Computed values

Within one-shot HSE06 on r2SCAN+rVV10 orbitals and geometries, a free-standing (010) film of 6 cation layers cut from monoclinic (P21/c) HfO2 (with 1 HF taken up on each face per 26 Å² cell) (remark: not checked against measurements; sensitive to the arrangement of H; the k-mesh can miss a band edge) is found to have an electron affinity (EA) based on the bulk conduction band edge, averaged over the top and bottom surfaces of 2.85 eV.